DFT results

crystal, system, theory, remark, VBM at Γ relative to the vacuum level above [eV], wavefunction weight on layer 1 from the bottom at the valence band edge Ev [%], wavefunction weight on layer 2 from the bottom at the valence band edge Ev [%], "conduction-band minimum (CBM) located 0.56 of the way from Γ to K, measured from the upper-surface vacuum level [eV]", share of the CBM partial charge density in layer 1 from the bottom [%], share of the CBM partial charge density in layer 2 from the bottom [%]
rhombohedral-stacked WSe2 bilayer in the AbA BcB configuration, "compressive normal stress of 4 GPa across the layers, letters run bottom to top, capital letters denote anions", rev-vdW-DF2 with spin-orbit coupling, not checked against measurements, -4.982, 46, 54, -4.040, 66, 34